Calculated properties

compound  space group  system  functional  remark  result
BaSr2Au6 (10-10) surface  P6/mmm  14.2 Å thick film  DFT (PBEsol)  doubtful  density of states N(E) averaged over approximately E_F ± 0.2 eV 0.278 states/eV per atom
SrRh2Sn2 (100) surface  I4/mmm  8.8 Å thick film  rev-vdW-DF2  -  density of states N(E) averaged over approximately E_F ± 0.2 eV 0.530 states/eV per atom
TiPtAu (110) surface  I4mm  11.8 Å thick film  HISS+SOC  -  density of states N(E) averaged over approximately E_F ± 0.2 eV 0.362 states/eV per atom
HfFeGe (001) surface  I4/mmm  6.6 Å thick film  BEEF-vdW  -  density of states N(E) averaged over approximately E_F ± 0.2 eV 0.909 states/eV per atom; spin polarization ratio near the Fermi energy 20.51 %; largest local magnetic moment (spin contribution) 2.020 Bohr magnetons
Ag4Zn5  -  (100) film, slab thickness ca. 8 Å, Miller indices {110} in the underlying cubic lattice, Mg substitution at the outermost Ag positions  DFT (PBEsol)  doubtful  density of states N(E) averaged over approximately E_F ± 0.2 eV 0.334 states/eV per atom
Sr2Rh3Sb4 (001) surface  Fmmm  6.6 Å thick film  DFT (PBEsol)  -  density of states N(E) averaged over approximately E_F ± 0.2 eV 0.810 states/eV per atom
Mg3Rh2Zn4  C2/m  (100) surface, 12.5 Å film  HSE12s  -  density of states N(E) averaged over approximately E_F ± 0.2 eV 0.268 states/eV per atom
Sc2ZrO  Cmmm  (100) surface, 7.2 Å film  HSE06 hybrid DFT  -  density of states N(E) averaged over approximately E_F ± 0.2 eV 0.627 states/eV per atom
Cr4Fe  C2/m  -  TM  -  density of states N(E) averaged over approximately E_F ± 0.2 eV 0.858 states/eV per atom; spin polarization ratio near the Fermi energy 19.83 %; largest local magnetic moment (spin contribution) 1.757 Bohr magnetons
Y5Ru4Ni (101) surface  P4/mmm  13.2 Å thick film  HSE06 hybrid DFT  -  density of states N(E) averaged over approximately E_F ± 0.2 eV 0.390 states/eV per atom
Ir5Pt (110) surface  P4/mmm  3.8 Å thick film  N12  doubtful  density of states N(E) averaged over approximately E_F ± 0.2 eV 1.928 states/eV per atom
Rh3Sn4 (100) surface  C2/m  12.5 Å thick film  HSE06 hybrid DFT  -  density of states N(E) averaged over approximately E_F ± 0.2 eV 0.353 states/eV per atom
Ni2HfSi  Pmma  -  vdW-DF-cx  -  density of states N(E) averaged over approximately E_F ± 0.2 eV 0.538 states/eV per atom
Cr2CoB2  P4/mbm  -  DFT (PBEsol)  -  density of states N(E) averaged over approximately E_F ± 0.2 eV 0.909 states/eV per atom; spin polarization ratio near the Fermi energy -37.82 %; shear modulus (VRH average) 179.0 GPa; Hill Young's modulus E_H 453.0 GPa; c11 543.0 GPa; c12 164.2 GPa
Zr2Ni2In  Cmmm  -  r2SCAN meta-GGA  -  density of states N(E) averaged over approximately E_F ± 0.2 eV 0.634 states/eV per atom
Pd6AgZn2  Fmmm  (010) surface, 10.9 Å film  DFT (PBEsol)  -  density of states N(E) averaged over approximately E_F ± 0.2 eV 0.532 states/eV per atom
Ti2NSb (10-10) surface  P63/mmc  13.9 Å thick film  DFT (PBEsol)  -  density of states N(E) averaged over approximately E_F ± 0.2 eV 0.780 states/eV per atom
Zr6NO2 (001) surface  Pnnm  14.6 Å thick film  DFT (PBEsol)  -  density of states N(E) averaged over approximately E_F ± 0.2 eV 0.651 states/eV per atom
IrRh3 (110) surface  Pmmm  4.4 Å thick film  HSEsol+SOC  doubtful  density of states N(E) averaged over approximately E_F ± 0.2 eV 0.909 states/eV per atom
Ca3Mg3In2  P-62m  (10-10) surface, 13.9 Å film  TM  -  density of states N(E) averaged over approximately E_F ± 0.2 eV 0.787 states/eV per atom
MgSc2In (110) surface  Pmmm  10.3 Å thick film  HSE06 hybrid DFT  -  density of states N(E) averaged over approximately E_F ± 0.2 eV 0.943 states/eV per atom
AuAg2Sn4  C2/m  (001) surface, 16.6 Å film  MS-PBEl  -  density of states N(E) averaged over approximately E_F ± 0.2 eV 0.402 states/eV per atom
Ca3Rh (100) surface  Pnma  7.6 Å thick film  DFT-LDA  doubtful  density of states N(E) averaged over approximately E_F ± 0.2 eV 0.647 states/eV per atom
Sc3Pt2Ag3 (10-10) surface  P-62m  18.8 Å thick film  HSEsol  -  density of states N(E) averaged over approximately E_F ± 0.2 eV 0.533 states/eV per atom